{"formula": "amorphous In-Ga-Zn-O (In:Ga:Zn = 2:1:1)", "case": "O atom (of a hydroxyl; neighbours Ga at 1.94 Å (which has 4 O), Zn at 2.19 Å (5 O), Zn at 2.31 Å (4 O); H at 0.973 Å; 0.97 Å from the defect) at interstitial H (charge +1; as a hydroxyl; nearest metals Zn at 2.4 Å, Ga at 2.5 Å, In at 2.7 Å, Zn at 2.8 Å and Ga at 3.1 Å), 1 eV broadening, energy scale calibrated to ZnO's measured peak", "xc": "r2SCAN with half a core hole", "remark": "not checked against measurements; a learned potential made the glass", "peak cross-section of the O K-edge absorption (the only peak) [Mb]": 1.49}